DFT results

HISS gives a near-interface C_Si defect in SiO2/4H-SiC(1-100) (2.1 Å into the 4H-SiC from interface 2, at a site bonded to 4 C) (remark: one site in one model; shallow levels aren't counted) an equilibrium defect charge for any Fermi-level position in the band gap of 4H-SiC of 0.00 e.